DFT results

[r²SCAN+rVV10] Ca2AsP (space group P3m1): bulk elastic modulus = 53 GPa
[DFT-r2SCAN] Sr2Pd6As (space group C2/m): ε′(633 nm) = -2.8, imaginary part of the dielectric function at 633 nm = 14
[r²SCAN + SOC] Hg3GeS2F6 (space group P-3m1): spin splitting of the valence band = 0.00 meV, VB spin-splitting coefficient α = 0.00 eV Å, conduction-electron spin splitting = 0.00 meV, spin-splitting coefficient α for conduction electrons = 0.00 eV Å
[r²SCAN+U] GeVO4 (space group Cmmm): bulk elastic modulus = 262 GPa
[r²SCAN+U shifted to the HSE06 gap] SmFeGe2O7 (space group P21/c) (remark: 4f levels left out): direct-transition absorption onset at α = 1 × 10⁴ cm⁻¹ = 4.06 eV, calculated absorption onset energy minus bandgap = 0.02 eV, direct-transition absorption onset at α = 10 × 10⁴ cm⁻¹ = 4.54 eV, direct optical absorption coefficient α at λ = 589 nm = 0.00 per μm, η_max of an ideal 0.5 μm thick solar cell (direct transitions only) = 0.0 %
[r²SCAN+rVV10] Sr2CaAl2As4 (space group C2/m): energy spacing of the two uppermost valence bands = 0.47 eV
[r²SCAN+rVV10] Ca6PN2I3 (space group C2/m): Bader volume averaged over Ca sites = 14.0 Å3, Bader volume averaged over P sites = 37.0 Å3, Bader volume averaged over N sites = 23.4 Å3, Bader volume averaged over I sites = 42.3 Å3
[r²SCAN shifted to the HSE06 gap] LiTl3Zr3S8 (space group R-3m): calculated absorption onset energy minus bandgap = 0.26 eV, direct-transition absorption onset at α = 10 × 10⁴ cm⁻¹ = 2.05 eV, direct optical absorption coefficient α at λ = 589 nm = 10 per μm, η_max of an ideal 0.5 μm thick solar cell (direct transitions only) = 24.9 %
[DFT-r2SCAN] NbPdPt2 (space group Pmmn): stiffness matrix element C11 = 412 GPa, stiffness matrix element C12 = 159 GPa, stiffness matrix element C13 = 185 GPa, stiffness matrix element C22 = 436 GPa, stiffness matrix element C23 = 172 GPa, stiffness matrix element C33 = 411 GPa
[r²SCAN+rVV10] Tl4HgI6 (space group P4/mnc): shear modulus = 10.3 GPa, E = 26.3 GPa, negative ratio of transverse to axial strain = 0.28, density = 7.32 g/cm³, bulk modulus = 19.8 GPa, universal anisotropy factor A_U = 0.34
[DFT-r2SCAN] Sr2Pd4BiAs3 (space group P-4m2): formation energy = -0.8 eV per atom
[DFT-r2SCAN] ZrTi2Rh3 (space group P4/mmm): bandwidth of hyperbolic dispersion = 0.00 eV, average imaginary part of the interband relative permittivity (800–2500 nm) = 44
[DFT-r2SCAN] RhSi3P3 (space group P1): Bader volume averaged over Rh sites = 18.0 Å3, Bader volume averaged over Si sites = 13.5 Å3, Bader volume averaged over P sites = 19.3 Å3
[DFT-r2SCAN] GdCuSi2 (space group Cmcm): electronic density of states at the Fermi level N(E_F) = 0.22 per eV per atom
[r²SCAN+rVV10 shifted to the HSE06 gap] TlSbP2S6 (space group P21): index of refraction along b at a wavelength of 589 nm = 2.76, refractive index at 589 nm in a direction 20° from the a axis = 2.88, index of refraction at 589 nm for light polarized 21° from the c-axis = 3.07
[DFT-r2SCAN] BaCaGe3 (space group Cmcm): ⟨q_Bader⟩(Ba) = 1.26 e, ⟨q_Bader⟩(Ca) = 1.37 e, ⟨q_Bader⟩(Ge) = -0.88 e
[DFT-r2SCAN] Sr2MgMoO6 (space group C2/m): E above hull = 0.0 meV atom⁻¹, energy of cohesion = 5.70 eV per atom, density = 5.28 g/cm³
[DFT-r2SCAN] Ba2Sc2Sn2O (space group I4/mmm): ⟨q_Bader⟩(Ba) = 1.18 e, ⟨q_Bader⟩(Sc) = 1.59 e, ⟨q_Bader⟩(Sn) = -2.02 e, ⟨q_Bader⟩(O) = -1.50 e
[r²SCAN+rVV10] Na5CeS4 (space group Immm): net magnetization = 0.047 T
[r²SCAN+rVV10] TlOsH2Br8 (space group C2/m): average volume per atom = 28 Å^3/atom
[DFT-r2SCAN] MnCo3 (space group P-6m2): ε′(633 nm) = -7.4, imaginary part of the dielectric function at 633 nm = 25
[DFT-r2SCAN] Au7Ga5 (space group P-1): ⟨q_Bader⟩(Au) = -0.44 e, ⟨q_Bader⟩(Ga) = 0.62 e
[DFT-r2SCAN] Sc3Zn4In2 (space group C2/m): Sc 3d orbital occupancy per atom = 2.0, normalized first moment of the occupied Sc 3d projected density of states about E_F = -1.45 eV, Zn 3d orbital occupancy per atom = 9.9, normalized first moment of the occupied Zn 3d projected density of states about E_F = -7.25 eV, In 5s orbital occupancy per atom = 1.4, normalized first moment of the occupied In 5s projected density of states about E_F = -5.98 eV
[DFT-r2SCAN] Rb2Pu3IrO12 (space group C2): net magnetization = 0.19 T, spin polarization at the Fermi level = 100 %